Simulation summary

[DFT-PBE] HfSi (Pnma, orthorhombic), at the lattice parameters of TiSi: theoretical band gap = 0.0 eV